trigonal Rb2NbVBr6 in P-3m1, trigonal
functional: r2SCAN+rVV10
average volume per atom: 30 Å3/atom

cubic HfGeF6 in Fm-3m, cubic
functional: r2SCAN0
average volume per atom: 19 Å3/atom

orthorhombic TlLaHf2S6 in Pmc2_1, orthorhombic
functional: r2SCAN+rVV10
shear modulus G: 37 GPa
E: 96 GPa

NdPdSi in P63/mmc
functional: GGA-PBE
E_f: -0.9 eV atom⁻¹